Simulation summary

According to PET-OMAD-S (machine-learned potential), HfTiSe2Te2 (P3m1) (remark: doubtful: it includes the strain energy of another functional's geometry) has a heat of formation of -0.98 eV/atom. According to r2SCAN+D3(BJ), ScCuTe2 (P-421m) has a heat of formation of -0.88 eV/atom. According to optB86b-vdW, ScNaS2 (R-3m) has a heat of formation of -1.64 eV/atom. According to DFT (PBEsol), Co4Ni (I4/m) has a heat of formation of 0.01 eV/atom. According to DFT-LDA, MgGa2Se2Te2 (C2) has a heat of formation of -0.59 eV/atom. According to r2SCAN meta-GGA, NbRh (P4/mmm) has a heat of formation of -0.45 eV/atom. At the TPSS level, SnCd5Se5Te (P3m1) (remark: doubtful: it includes the strain energy of another functional's geometry) shows a heat of formation of -0.47 eV/atom. At the PET-MAD-S 1.6 (machine-learned potential) level, TiVPd2Si4 (P4/mmm) shows a heat of formation of -0.42 eV/atom. According to DFT-LDA, La5YSc2O12 (P1) (remark: doubtful: it includes the strain energy of another functional's geometry) has a heat of formation of -3.77 eV/atom. At the DFT (PBEsol) level, Pt2CuIn (Fm-3m) shows a heat of formation of -0.29 eV/atom. At the TM level, Ca3SeSi3 (Cmmm) shows a heat of formation of -0.42 eV/atom. At the r2SCAN meta-GGA level, Ba2InO3Br (P4/nmm) shows a heat of formation of -2.52 eV/atom.